First-principles data

compound, symmetry, case, functional, remark, result
Al3V, I4/mmm, "interstitial C, D022 structure", RPBE, not checked against measurements, "formation energy relative to that of C's most stable site (extreme Al-rich limit, where a native defect costs no energy) 0.00 eV; formation energy relative to that of C's most stable site (extreme V-rich limit, where a native defect costs no energy) 0.00 eV; formation energy relative to that of C's most stable site (chemical potentials midway between their two extremes) 0.00 eV"
Co substituting for Ru at the Σ3 (111)[1-10] symmetric tilt grain boundary in CsCl-type RuAl, -, 3.24 solute atoms per nm², LDA, the functionals differ on the solute's moment, magnetic moment of the Co solute 0.00 μB
cubic gallium monoarsenide, -, "fluorine dopant on an arsenic site (F_As), charge +1, spin 1/2, about Cs symmetry, nucleus: F with 2 Ga at 2.04 to 2.05 Å, part of the defect, 3.13 Å from the atom with the most spin", HSE06, this charge is never the stable one, net spin on the atom (in its Voronoi cell) 0.079 electrons; net s spin on the atom (in its PAW sphere) 0.005 electrons; net p spin on the atom (in its PAW sphere) 0.009 electrons
single missing O atom in a stack of monoclinic HfO2(010) between two TiN(001) electrodes with 3.7 further O atoms per nm², -, "N = 9.4×10¹³ cm⁻², m-HfO2 site coordinated to 3 Hf, 10.0 Å from the electrode's outermost plane at interface 1", LAK, one site in one model; another charge is nearly as low, charge state at the electrode's Fermi level 1 e; number of Bader electrons that the electrode gains from the defect 0.58
Ruddlesden-Popper Ca2SnO4, -, "stress-free, space group Pbca, the ideal Ruddlesden-Popper cell's axes a ≤ b, single domain at 0 K and fixed strain", LDA, -, static permittivity along a 13.2; static permittivity along b 13.2; static permittivity along c 11.6
zinc-blende GeSi, "F-43m, cubic", "niobium dopant on a germanium site (Nb_Ge), ordered configuration, -1 charge state, 2 unpaired spins, carrier scattering excluded, defect density 1e20 cm⁻³", PBEsol (partly with r2SCAN force constants) + T-matrix and Boltzmann transport, "the same calculation in r2SCAN missed its lab check on dopants that give free carriers; leaves out scattering by the defect's spin or reorientation; from a small supercell, whose images affect the defect strongly; the real, disordered material conducts heat much less well", lattice thermal conductivity at 300 K (free paths limited by boundaries to 20 nm) 6.83 W/(m K); lattice thermal conductivity at 300 K (free paths limited by boundaries to 100 nm) 13.2 W/(m K); lattice thermal conductivity at 300 K (free paths limited by boundaries to 1000 nm) 23.2 W/(m K)
asymmetric 33.6° grain boundary (-2 -13 5)/(-3 -3 2) (Σ33) in fcc Au, -, -, r2SCAN, not checked against measurements, grain boundary energy 0.44 J/m²
pair of neutral Si and Se atoms in vacuum, -, "lowest electronic state found, relative to the separated-atom limit", scalar-relativistic ωB97M-V, not checked against measurements, interaction energy (0.2 Å apart) 9025.8 eV; interaction energy (0.25 Å apart) 5636.6 eV; interaction energy (0.3 Å apart) 3661.9 eV; interaction energy (0.35 Å apart) 2480.4 eV; interaction energy (0.4 Å apart) 1752.6 eV; interaction energy (0.45 Å apart) 1286.1 eV
"slab model of the orthorhombic Pca21 ZrO2 (001) surface (free-standing, 6 cation layers)", -, "polar direction c, 27 Å² surface cell with 1 H⁺ attached to the negative face and 1 NH2⁻ to the positive face", one-shot HSE06 on r2SCAN+rVV10 orbitals and geometries, not checked against measurements, "surface energy (mean of both faces, relative to the crystal and free NH3 at 0 K) 1.33 J/m²; energy relative to the bulk monoclinic (P21/c) phase and free NH3 at 0 K 432.2 meV per cation; energy of the crystal that it was cut from relative to the bulk monoclinic (P21/c) phase 62.4 meV per cation"
4H-carborundum, -, "vacancy–silicon complex (V_C–Si_C), 4H polytype, charge +1, spin 1/2, on the quasi-cubic site of C and the quasi-cubic site of C, about C1 symmetry, nucleus: Si with 3 C at 1.87 to 1.92 Å and 1 Si at 2.56 Å, 3.3 Å from the atom with the most spin", HSE06, the isotropic part lacks core polarization, principal ²⁹Si hyperfine value (smallest in size) -28.1 MHz; principal ²⁹Si hyperfine value (middle in size) -28.8 MHz; principal ²⁹Si hyperfine value (largest in size) -49.2 MHz
amorphous In-Ga-Zn oxide (In:Ga:Zn = 2:2:1), -, "O atom (bonded to 1 In, 1 Ga and 2 Zn at 1.89 to 2.39 Å), defect-free, quenched sample 4", r2SCAN, such values missed their lab check; a learned potential made the glass, quadrupole coupling C_Q of ¹⁷O -2.34 MHz; field-gradient asymmetry η 0.15
dissociation of adsorbed SiF2N(CH3)2 into adsorbed SiFN(CH3)2 and an adsorbed F atom on Si-terminated MnP-type RhSi(011) (axes b < a < c), -, -, r2SCAN+rVV10//rev-vdW-DF2, not checked against measurements, reaction energy (each species adsorbed separately) 0.00 eV
gas-phase metathesis MoF6 + Al(N(CH3)2)3 → Mo(N(CH3)2)F5 + Al(N(CH3)2)2F, -, -, r2SCAN-D4//ωB97X-D3(BJ), not checked against measurements, "transition-state enthalpy at 298 K (relative to the separated reactants, singlet path, step 1 of 2) -47.5 kJ/mol"
aluminium, "Fm-3m, cubic", "substitutional-interstitial Ru-O pair (Ru on the Al site), 4.35 Å pair in a 108-site cell, 1 host atom common to both first shells, O–Al coordination number 4", RPBE on rescaled r2SCAN geometries, "not checked against measurements; takes r2SCAN's k-mesh correction, which is too large for this functional; may not be converged with the k-mesh", binding energy (positive if they attract) 0.037 eV
the gas-phase reaction SeH(hmds) → Se + SiMe3(NHSiMe3), -, hmds: bis(trimethylsilyl)amido, r2SCAN-D4//PBE0-D3(BJ), not checked against measurements, reaction enthalpy at 298 K 113.1 kJ/mol
the gas-phase dissociative ionization e⁻ + MgCl(NEt2) → Mg(NEt2)⁺ (rearranged) + Cl + 2 e⁻, -, -, r2SCAN-D4//ωB97X-D3(BJ), not checked against measurements, thermochemical threshold energy at 0 K 11.47 eV